Compound, Theory, Remark, Result
Hf-doped Al at 800 K, r2SCAN meta-GGA, -, volume change per solute atom 7.57 Å³
Ba2ZrO4(001) (I4/mmm) grown on PbTe(100) (Fm-3m), r2SCAN+rVV10 with HSE06 band edges, -, valence band step from the substrate to the film -1.54 eV; conduction band step from the substrate to the film 2.69 eV
Ir on BAs(110), r2SCAN with HSE06 band edges, this method failed a lab check: a barrier's change between two contacts on one III–V crystal; this method failed a lab check: a barrier's change between two nitrides or other such compounds on Si or Ge, Schottky barrier Φn 1.38 eV; Schottky barrier Φp 0.385 eV
TiTe2(0001) (P-3m1) on top of Mn3Ga(001) (I4/mmm), r2SCAN+rVV10, -, work of interfacial separation 1.41 J m⁻²; d_min (film–substrate) 2.63 Å; V_CPD 0.652 eV
Ti3InN(100) (Pm-3m)/MgAl2O4(100) (Fd-3m) interface, r2SCAN+rVV10 with HSE06 band edges, this method failed a lab check: a barrier's change between two metals on one substrate, Schottky barrier Φn 3.81 eV; Schottky barrier Φp 3.46 eV
"TaSb2(001) (C2/m) on top of Rb2O(100) (Fm-3m), fit 2", r2SCAN+rVV10, -, d_min (film–substrate) 1.95 Å; interface dipole potential 3.11 eV
"YAlO3(100) (Pnma) grown on La2Zr2O7(110) (Fd-3m), fit 2", r2SCAN+rVV10 with HSE06 band edges, -, valence band step from the substrate to the film -0.916 eV; conduction band step from the substrate to the film 0.893 eV
YNiSb(110) (F-43m) on top of CuGaSe2(110) (I-42d), r2SCAN+rVV10, -, work of interfacial separation 1.32 J m⁻²; d_min (film–substrate) 2.27 Å; interface dipole potential -1.21 eV
Pn-3m Cu2O(110) on Fm-3m PbS(110), r2SCAN+rVV10, -, work of interfacial separation 1.58 J m⁻²; d_min (film–substrate) 2.12 Å; interface dipole potential 0.321 eV
TaB2(10-11) (P6/mmm)/As2SO6(001) (P21212) interface, r2SCAN+rVV10 with HSE06 band edges, this method failed a lab check: a barrier's change between two metals on one substrate, Schottky barrier Φn 1.66 eV; Schottky barrier Φp 4.06 eV
Mo2B(101) (I4/mcm) on top of PdSe(110) (P42/mbc), r2SCAN+rVV10, -, d_min (film–substrate) 2.01 Å
Sm2O2S(0001) (P-3m1) grown on MoTe2(0001) (P63/mmc), r2SCAN+rVV10 with HSE06 band edges, 4f levels left out, valence band step from the substrate to the film -0.686 eV; conduction band step from the substrate to the film 2.04 eV
"V(110) (Im-3m) on top of BaTiO3(100) (Amm2), fit 2", r2SCAN+rVV10, -, d_min (film–substrate) 2.03 Å; interface dipole potential 0.925 eV
La(0001) (P63/mmc) on top of ZnGeAs2(101) (I-42d), r2SCAN+rVV10, -, d_min (film–substrate) 2.82 Å; interface dipole potential -1.20 eV
ZnS(100) (F-43m) grown on SrZnF4(001) (I41/a), r2SCAN+rVV10 with HSE06 band edges, -, valence band step from the substrate to the film 4.67 eV; conduction band step from the substrate to the film 0.421 eV
graphite–monolayer SnS interface, r2SCAN+rVV10 with HSE06 band edges, "this method failed a lab check: a barrier's change between two contacts, against spectra", Schottky barrier Φn 1.79 eV; Schottky barrier Φp 0.349 eV